Simulation summary

At the DFT (PBEsol) level, K2Li2ZrSe4 [C2/m] shows a K0 of 33 GPa.
According to PBE0, Lu2Al2GaN5 [R-3m] has a K0 of 222 GPa.
At the vdW-DF3-opt2 level, InNiSb [F-43m] shows a K0 of 87 GPa.
At the DFT (PBEsol) level, CdKLiS2 [P3m1] shows a K0 of 36 GPa.